First-principles data

crystal, space group, case, method, remark, result
Zr2Mn3Ga, "R-3m, rhombohedral", at 5 GPa, TM, -, density of states N(E) averaged over approximately EF ± 0.2 eV 0.912 states/eV per atom
VO2(R), -, -3% uniaxial strain along [110], r2SCAN, -, density of states N(E) averaged over approximately EF ± 0.2 eV 0.471 states/eV per atom; spin polarization near the Fermi level 100 %; largest atomic spin magnetic moment 1.143 μB; E(ε) − E(0) 14.50 meV/atom; uniaxial stress σ (positive in tension) -15.74 GPa
Ca3HgO, "Pm-3m, cubic", on the lattice of Ca3ZnO, PBEsol, -, density of states N(E) averaged over approximately EF ± 0.2 eV 0.643 states/eV per atom; C44 44.66 GPa
TiC, P-6m2, on the lattice of WC, r2SCAN, -, density of states N(E) averaged over approximately EF ± 0.2 eV 0.181 states/eV per atom; average Fermi velocity 2.859 10⁵ m/s
Sc3CoPt2, "P4/mmm, tetragonal", -1.5% biaxial strain in the (001) plane, PBEsol, -, "density of states N(E) averaged over approximately EF ± 0.2 eV 0.559 states/eV per atom; magnetocrystalline anisotropy energy (positive for an easy axis) -0.005 meV/atom; E_MCA/V (easy axis positive) -0.047 MJ/m³; orbital moment m_orb of the most strongly magnetic element 0.036 μB; E(ε) − E(0) 4.206 meV/atom; average in-plane normal stress (+ tensile, − compressive) -2.345 GPa"
Ti4HfSiN2, "P-6m2, hexagonal", -, vdW-DF3-opt2, -, density of states N(E) averaged over approximately EF ± 0.2 eV 0.661 states/eV per atom
MoIr3Si5, "P3m1, trigonal", -, r2SCAN, -, density of states N(E) averaged over approximately EF ± 0.2 eV 0.139 states/eV per atom; G_VRH 60.24 GPa; aggregate Young's modulus Y (VRH) 165.1 GPa; C11 303.5 GPa; C12 173.6 GPa; C13 151.8 GPa
TiNbGa2As2, P4mm, on the lattice of TiNbSi2As2, HSE06, -, density of states N(E) averaged over approximately EF ± 0.2 eV 0.362 states/eV per atom; G_VRH 80.99 GPa; aggregate Young's modulus Y (VRH) 210.1 GPa; C11 272.3 GPa; C12 159.7 GPa; C13 104.5 GPa
Zr3ReAl3Si2, "P-62m, hexagonal", -, LDA (VWN), -, density of states N(E) averaged over approximately EF ± 0.2 eV 0.566 states/eV per atom
Nb2In, "Cmcm, orthorhombic", -, LDA, -, density of states N(E) averaged over approximately EF ± 0.2 eV 0.640 states/eV per atom
Ni3S, "C2/m, monoclinic", -, optB88-vdW, -, density of states N(E) averaged over approximately EF ± 0.2 eV 0.962 states/eV per atom
Li3Mg, "Fm-3m, cubic", on the lattice of Li3Tl, LDA, -, density of states N(E) averaged over approximately EF ± 0.2 eV 0.498 states/eV per atom; average Fermi velocity 7.430 10⁵ m/s
PdNb2S6, C2/m, "+2.4% biaxial strain in the (010) plane, other dimensions held", r2SCAN, -, density of states N(E) averaged over approximately EF ± 0.2 eV 0.143 states/eV per atom
YLiGa, C2/m, -, PBEsol, -, density of states N(E) averaged over approximately EF ± 0.2 eV 0.598 states/eV per atom; G_VRH 23.81 GPa; aggregate Young's modulus Y (VRH) 62.18 GPa; Poisson's ratio (Hill) 0.305; longitudinal sound speed in the polycrystalline material 4.320 km/s; transverse sound velocity vt of the polycrystalline aggregate 2.286 km/s
Cd2Al3, P-3m1, -, HSE06, -, density of states N(E) averaged over approximately EF ± 0.2 eV 0.366 states/eV per atom
Pd7Pb, "Fm-3m, cubic", -, PBEsol, -, density of states N(E) averaged over approximately EF ± 0.2 eV 1.276 states/eV per atom; G_VRH 44.41 GPa; aggregate Young's modulus Y (VRH) 123.2 GPa; C11 211.6 GPa; C12 166.1 GPa; C44 69.34 GPa
Y4LuSb5, "I4/m, tetragonal", -, mBEEF, -, density of states N(E) averaged over approximately EF ± 0.2 eV 0.117 states/eV per atom
BaCuSeO6, P312, -, PBEsol, -, density of states N(E) averaged over approximately EF ± 0.2 eV 0.561 states/eV per atom
rock salt ZrN, -, -, MS2, -, density of states N(E) averaged over approximately EF ± 0.2 eV 0.324 states/eV per atom; average Fermi velocity 10.41 10⁵ m/s
LiO, "F-43m, cubic", -, r2SCAN, -, density of states N(E) averaged over approximately EF ± 0.2 eV 1.859 states/eV per atom; average Fermi velocity 1.663 10⁵ m/s; energy relative to the P63/mmc phase 829.8 meV/atom
CoNi4Al5, "P3m1, trigonal", at 2 GPa, SOGGA, -, density of states N(E) averaged over approximately EF ± 0.2 eV 0.694 states/eV per atom; spin polarization near the Fermi level -21.72 %; largest atomic spin magnetic moment 1.079 μB
Mg2PdCu3, "R-3m, rhombohedral", -, r2SCAN, -, density of states N(E) averaged over approximately EF ± 0.2 eV 0.293 states/eV per atom
LaPtIn4Ga2, P4/mmm, +3% biaxial strain in the (001) plane, vdW-DF-C09, -, density of states N(E) averaged over approximately EF ± 0.2 eV 0.355 states/eV per atom
Zn7InN2, "P4/mmm, tetragonal", -, PBEsol, doubtful, density of states N(E) averaged over approximately EF ± 0.2 eV 0.307 states/eV per atom